First-principles data

Task: estimate the rev-vdW-DF2 result for ScBN$_2$ (No. 156).
Answer: cell volume per atom 9 Å³/atom

Q: What does PBEsol give for LiVNbO$_4$ (No. 95) (remark: not the ground state)?
A: The calculated E$_g$ is 0.0 eV.